TaV2Si6 (C222) by MACE-MPA-0 (machine-learned potential) (remark: without LO-TO splitting) => highest Γ-point phonon frequency 409 cm-1
KBrCl₂ (P6₃/mmc) by DFT-LDA (remark: without LO-TO splitting) => highest Γ-point phonon frequency 318 cm-1
MgGeP₂ (magnesium germanium phosphide) (P4̄m2), -1.5% uniaxial strain parallel to [100] by GGA-PBEsol (remark: without LO-TO splitting) => highest Γ-point phonon frequency 390 cm-1
GaAl₂P₂Sb (I4̄m2), +1% (001) biaxial strain by GGA-PBEsol (remark: without LO-TO splitting) => highest Γ-point phonon frequency 405 cm-1
HgPbS₂ (P4̄m2), pressurized to 1 GPa by GGA-PBEsol (remark: without LO-TO splitting) => highest Γ-point phonon frequency 259 cm-1
LiBa₄CuC₂O₁₀ (I4̄2m), uniaxial ε_[100] = +1.5%, ε⊥ = 0 by PET-OMAD-S+D3(BJ) (machine-learned potential) (remark: without LO-TO splitting) => highest Γ-point phonon frequency 1427 cm-1
SrNi₂Si₂N (I4/mmm), +2% uniaxial strain parallel to [100] by r2SCAN meta-GGA (remark: without LO-TO splitting) => highest Γ-point phonon frequency 945 cm-1
BeZn₄S₅ (I4̄m2) by PET-OMAD-S+D3(BJ) (machine-learned potential) (remark: without LO-TO splitting) => highest Γ-point phonon frequency 577 cm-1
MoN₂F₄ (P1̄), pressurized to 1 GPa by r2SCAN+rVV10 (remark: without LO-TO splitting) => highest Γ-point phonon frequency 2418 cm-1
LaTi₂InC (P4/mmm), constrained to the LaTi₂AlC lattice by PET-OMat-S (machine-learned potential) (remark: without LO-TO splitting) => highest Γ-point phonon frequency 524 cm-1
PdSi (palladium monosilicide) (P4/nmm) by HSE06 hybrid DFT (remark: without LO-TO splitting) => highest Γ-point phonon frequency 360 cm-1
BiSb₃SeTe₅ (Pm), constrained to the InSb₃SeTe₅ lattice by rVV10 (remark: without LO-TO splitting) => highest Γ-point phonon frequency 159 cm-1